DFT results

Co1 Mg2 Sn1 in P63/mmc, +2% uniaxial strain along [11-20], other dimensions held by DFT-HSE06 => density of states N(E) averaged over approximately EF ± 0.2 eV 0.417 states/eV per atom, E_strained − E_unstrained 3.449 meV per atom, longitudinal stress in uniaxial tension (+) or compression (−) 3.043 GPa
C1 Hf1 Nb1 Zn1 in P-3m1 by MS-PBEl => density of states N(E) averaged over approximately EF ± 0.2 eV 0.609 states/eV per atom
C1 Ge4 Sn3 in P3m1, at 1.5 GPa by HISS => density of states N(E) averaged over approximately EF ± 0.2 eV 0.071 states/eV per atom
As1 Au2 Ba2 Sn1 in P-6m2 by AM05 => density of states N(E) averaged over approximately EF ± 0.2 eV 0.547 states/eV per atom
Ti1 Y1 Zr1 in P3m1, on the lattice of YScZr by DFT-r2SCAN => density of states N(E) averaged over approximately EF ± 0.2 eV 1.801 states/eV per atom, mean magnitude of the group velocity on the Fermi surface 2.061 10⁵ m/s, Drude plasma energy ħω_p averaged over directions 3.098 eV, intraband plasma energy for polarisation parallel to the basal plane 3.309 eV, Drude plasma frequency for light polarized along c 2.625 eV, ρ × λ (directional average) 12.61 10⁻¹⁶ Ω m²
LaNi2PC in Cmcm, on the lattice of LaNi2PN by DFT-HSE06 => density of states N(E) averaged over approximately EF ± 0.2 eV 0.461 states/eV per atom
Si1 Ti1 in Cmcm by DFT-HSE06 => density of states N(E) averaged over approximately EF ± 0.2 eV 0.261 states/eV per atom, mean magnitude of the group velocity on the Fermi surface 3.797 10⁵ m/s
Ge1 W1 Zr1 in P-62m by rev-vdW-DF2 => density of states N(E) averaged over approximately EF ± 0.2 eV 1.072 states/eV per atom
Cu4SSeTe2 in P3m1, +1% biaxial strain in the (10-10) plane by r2SCAN+rVV10+SOC => density of states N(E) averaged over approximately EF ± 0.2 eV 0.721 states/eV per atom
Ga1 O1 Sc2 Y1 in P4/mmm by DFT-r2SCAN => density of states N(E) averaged over approximately EF ± 0.2 eV 0.685 states/eV per atom, Drude plasma energy ħω_p averaged over directions 3.818 eV, intraband plasma energy for polarisation parallel to the basal plane 3.759 eV, Drude plasma frequency for light polarized along c 3.935 eV, ρ × λ (directional average) 13.22 10⁻¹⁶ Ω m², ρ0λ within the basal plane 13.29 10⁻¹⁶ Ω m²
Cu3 Ta1 in Pm-3m by DFT-r2SCAN => density of states N(E) averaged over approximately EF ± 0.2 eV 1.391 states/eV per atom, mean magnitude of the group velocity on the Fermi surface 2.527 10⁵ m/s
Cu1 Si1 in Immm by r2SCAN+SOC => density of states N(E) averaged over approximately EF ± 0.2 eV 0.242 states/eV per atom, mean magnitude of the group velocity on the Fermi surface 8.625 10⁵ m/s
C1 Sc3 Si1 in Pm-3m by DFT-PBEsol => density of states N(E) averaged over approximately EF ± 0.2 eV 0.450 states/eV per atom, modulus of rigidity (Hill average) 93.09 GPa, Young's modulus (Voigt–Reuss–Hill average) 220.2 GPa, elastic constant C11 273.4 GPa, elastic constant C12 36.84 GPa, elastic constant C44 79.25 GPa
Ge1 S1 Sc2 Te3 in R3m, +1% biaxial strain in the (0001) plane, other dimensions held by r2SCAN+rVV10 => density of states N(E) averaged over approximately EF ± 0.2 eV 0.251 states/eV per atom, E_strained − E_unstrained 1.841 meV per atom, mean in-plane stress σ∥ (positive = tensile) 1.112 GPa
O1 V2 in P-3m1 by DFT-r2SCAN => density of states N(E) averaged over approximately EF ± 0.2 eV 0.640 states/eV per atom, mean magnitude of the group velocity on the Fermi surface 2.638 10⁵ m/s
C1 Si3 in Imm2, -1.5% biaxial strain in the (001) plane by DFT-r2SCAN => density of states N(E) averaged over approximately EF ± 0.2 eV 0.123 states/eV per atom, E_strained − E_unstrained 5.498 meV per atom, mean in-plane stress σ∥ (positive = tensile) -3.900 GPa
Al3 Ca2 in Immm by DFT-PBEsol => density of states N(E) averaged over approximately EF ± 0.2 eV 0.631 states/eV per atom, modulus of rigidity (Hill average) 29.82 GPa, Young's modulus (Voigt–Reuss–Hill average) 74.20 GPa, Drude plasma energy ħω_p averaged over directions 4.886 eV, ρ × λ (directional average) 13.89 10⁻¹⁶ Ω m², Hill-averaged Poisson ratio 0.244
LaNiCuGa in R3m by r2SCAN+rVV10 => density of states N(E) averaged over approximately EF ± 0.2 eV 0.660 states/eV per atom, mean magnitude of the group velocity on the Fermi surface 4.147 10⁵ m/s
Cd1 S1 Sn1 Te1 in Pmm2, on the lattice of CdHgSTe by MS0 => density of states N(E) averaged over approximately EF ± 0.2 eV 0.111 states/eV per atom
Ag2 Al1 Zn5 in I4/mmm by DFT-r2SCAN => density of states N(E) averaged over approximately EF ± 0.2 eV 0.300 states/eV per atom
Cu4 Hf1 W1 in F-43m, on the lattice of HfWZn4 by DFT-HSE06 => density of states N(E) averaged over approximately EF ± 0.2 eV 0.457 states/eV per atom, spin polarisation of the electronic states near the Fermi level -44.15 %, maximum atom-resolved spin moment 2.231 μ_B
Cu1 Pb1 Sc1 in F-43m by DFT (LDA) => density of states N(E) averaged over approximately EF ± 0.2 eV 0.166 states/eV per atom, mean magnitude of the group velocity on the Fermi surface 4.073 10⁵ m/s
Hf1 Nb1 Pd4 in Pmmm by DFT-r2SCAN => density of states N(E) averaged over approximately EF ± 0.2 eV 0.386 states/eV per atom, Drude plasma energy ħω_p averaged over directions 4.122 eV, ρ × λ (directional average) 17.26 10⁻¹⁶ Ω m²
Al3 B1 P3 Sb1 in P3m1 by DFT (LDA) => density of states N(E) averaged over approximately EF ± 0.2 eV 0.151 states/eV per atom